Simulation summary

| Compound | Case | Functional | Remark | Result |
|---|---|---|---|---|
| Si_Co substitutional defect at the coincidence-site interface of B20-type CoSi(001) and N-terminated TiN(111) | one antisite atom per 1.15 nm², matched at 6:15 surface cells, rotated by 0°, TiN strained by 1.5% and -2.4% | RPBE | not checked against measurements; an idealized interface, with no sites tried inside the TiN; the host has moments that may be an artifact; the interface was relaxed in a higher electronic state | E_seg at the most stable segregation site, relative to a substitutional site in bulk CoSi (negative if bound) -2.92 eV |
| Al substituting for Si at the B20 CoSi(001)/O-terminated α-quartz SiO₂(0001) coincidence interface | substituting for Si 1.1 Å from the interface plane, one solute atom per 1.54 nm², matched at 8:7 surface cells, rotated by 0°, SiO2 strained by 2.9% and 1.8% | r²SCAN | not checked against measurements; an idealized interface, with no sites tried inside the SiO2; the partner has distorted; the host has moments that may be an artifact; the interface was relaxed in a higher electronic state | E_seg relative to a substitutional site in bulk CoSi (negative if bound) -0.54 eV |